Calculated properties

Q: What does DD-PBE0 on HSE06 geometries give for Zn on Zr's site in monoclinic ZrO2 (space group P21/c) (charge -1, spin 1/2, about C1 symmetry, nucleus: Zr with 7 O at 2.06 to 2.28 Å, 2.13 Å from the atom with the most spin) (remark: this charge is never the stable one; the isotropic part lacks core polarization)?
A: The axial ⁹¹Zr hyperfine coupling b (A∥ = a + 2b) is 0.53 MHz.